DFT (LDA) gives silicon dioxide (I41/amd) a relative total energy (P41212 phase taken as zero) of 51.58 meV per atom.